crystal  system  functional  electron affinity (EA) [eV]
(11-20) CuPt-ordered GaP0.5As0.5 surface  5.9 Å thick layer  HSEsol  4.76